Task: estimate the r²SCAN result for a neutral interstitial H atom in Nb2C (diniobium carbide) in P-3m1, no. 164 (27-atom simulation cell, -1% equibiaxial strain parallel to (0001)).
Answer: density of states within about 0.4 eV of the Fermi level 0.356 states/eV per atom

Task: estimate the r²SCAN result for Al substituting for Sn in SiSn in R-3m (12.5% Al).
Answer: density of states within about 0.4 eV of the Fermi level 0.190 states/eV per atom

Task: estimate the PBE result for a neutral Te-site vacancy in Ba2CuO2Te in P4/mmm, no. 123 (24-site supercell).
Answer: density of states within about 0.4 eV of the Fermi level 0.164 states/eV per atom

Task: estimate the LDA result for a neutral interstitial O atom in face-centered cubic lanthanum (36-site supercell).
Answer: density of states within about 0.4 eV of the Fermi level 1.461 states/eV per atom